formula & symmetry & case & functional & remark & result \\
\hline
LaCo$_{4}$B & P6/mmm & Ba at the La position (20-fold site), substituted fraction x = 1/6 & HSE06 & doubtful: the cells may be in different spin or electronic states, so their differences needn't come from the stated change & N(E) within ~0.4 eV of E$_{F}$ 0.407 states/eV per atom; spin polarisation near the Fermi level -26.68 %; total spin moment per cell 30.94 μB; highest spin moment of any atom 1.952 μB \\
Nb2MoSe2Te4 & P3m1 & Bi substituting for Te (site 3 of 4), 1 in 16 & LDA & doubtful: the cells may differ in a second way, such as a distortion that only some of them made, so their differences needn't come from the stated change & N(E) within ~0.4 eV of E$_{F}$ 0.624 states/eV per atom \\